Calculated properties

orthorhombic CsAgCl2(001), 5.8 Å slab by PBE → mean distance to the nearest neighbour 2.789 Å, distance between the film's outermost nuclei 3.183 Å, shortest distance between two atoms 2.527 Å
MnP-type palladium monosilicide(100) (space group Pnma, orthorhombic), 5.5 Å slab by PBEsol → mean distance to the nearest neighbour 2.392 Å, distance between the film's outermost nuclei 4.420 Å, shortest distance between two atoms 2.389 Å
Ge2SeS, two-dimensional (2D) nanosheet by PBEsol → mean distance to the nearest neighbour 2.434 Å, height between the outermost atoms 2.633 Å, lattice constant a 5.585 Å, lattice constant b 5.590 Å, mean distance from Se to its 3 nearest neighbours 2.615 Å, mean distance from S to its 3 nearest neighbours 2.464 Å
rhombohedral intermetallic AuAg(11-20) (space group R-3m, rhombohedral), 4.3 Å slab by PBEsol → mean distance to the nearest neighbour 2.800 Å, distance between the film's outermost nuclei 2.796 Å, shortest distance between two atoms 2.761 Å
antimony phosphate (SbPO4), two-dimensional (2D) nanosheet by r2SCAN → mean distance to the nearest neighbour 1.608 Å, height between the outermost atoms 3.147 Å, lattice constant a 4.831 Å, lattice constant b 6.702 Å, mean distance from P to its 4 nearest neighbours 1.536 Å
trigonal CoNi2Si6 (cobalt nickel silicide) (space group P-3m1, trigonal), (11-20) surface, 7.6 Å slab by PBEsol → mean distance to the nearest neighbour 2.298 Å, distance between the film's outermost nuclei 5.767 Å, shortest distance between two atoms 2.276 Å
WRuO4 (space group Cmmm), (100) surface, 13.6 Å film by PBE → mean distance to the nearest neighbour 1.929 Å, distance between the film's outermost nuclei 13.50 Å, shortest distance between two atoms 1.802 Å
trigonal intermetallic Ru3Co2NiAl6(10-10) (space group P-3m1, trigonal), 3.6 Å slab by PBEsol → mean distance to the nearest neighbour 2.391 Å, distance between the film's outermost nuclei 2.877 Å, shortest distance between two atoms 2.314 Å
Mg4ZnO5 (magnesium zinc oxide), (100)-cut slab, approx. thickness: 13 Å, orientation: {211} (parent cubic basis), substitution: Cd for outermost Mg by PBEsol → mean distance to the nearest neighbour 2.067 Å, height between the outermost atoms 12.40 Å, distance from a replaced site to the nearest atom of the rest of the film 2.178 Å
LuF3 (space group P-3m1), (10-10) surface, 9.9 Å film by PBEsol → mean distance to the nearest neighbour 2.162 Å, distance between the film's outermost nuclei 8.804 Å, shortest distance between two atoms 2.102 Å
nantokite (copper(I) chloride), (110) surface, 13.1 Å slab by PBEsol → mean distance to the nearest neighbour 2.245 Å, distance between the film's outermost nuclei 11.74 Å, shortest distance between two atoms 2.215 Å
orthorhombic MgZnO2 (magnesium zinc oxide) (space group Pmn2_1, orthorhombic), (100) surface, 8.3 Å slab by PBE → mean distance to the nearest neighbour 1.943 Å, distance between the film's outermost nuclei 6.626 Å, shortest distance between two atoms 1.891 Å
Ruddlesden-Popper Sr2TiO4 (space group I4/mmm), (001) surface, 6.3 Å film by PBEsol → mean distance to the nearest neighbour 2.150 Å, distance between the film's outermost nuclei 3.933 Å, shortest distance between two atoms 1.939 Å
Al, (0001) film, about 12 Å thick, with Ge for the outermost Al by PBE → mean distance to the nearest neighbour 2.840 Å, height between the outermost atoms 9.367 Å, distance from a replaced site to the nearest atom of the rest of the film 2.850 Å
lanthanum dicarbide (LaC2), (001)-cut slab, ~13 Å thick, outermost C replaced by B by PBEsol → mean distance to the nearest neighbour 1.759 Å, height between the outermost atoms 11.35 Å, distance from a replaced site to the nearest atom of the rest of the film 1.402 Å
monoclinic Mg2ZnSi2 (magnesium zinc silicide) (space group P2/c, monoclinic), (001) surface, 6.7 Å slab by PBEsol → mean distance to the nearest neighbour 2.574 Å, distance between the film's outermost nuclei 5.840 Å, shortest distance between two atoms 2.467 Å